Q: What does PBEsol give for monoclinic Ba2PdPH (100) in P21/m (13.0 Å thick film)?
A: The surface energy γ is 0.22 J m⁻².

Q: What does HSE12s give for monoclinic Y8IrZn2 (110) in C2/m (9.6 Å thick film) (remark: doubtful: it includes the strain energy of another functional's geometry)?
A: The surface energy γ is 1.01 J m⁻².

Task: estimate the r²SCAN result for W3B4 in Immm.
Answer: density of states within about 0.4 eV of the Fermi energy 0.342 states/eV per atom

Q: What does HSEsol give for the (010) surface of RbKAu2 in Amm2 (4.7 Å film)?
A: The electron affinity χ is 1.45 eV.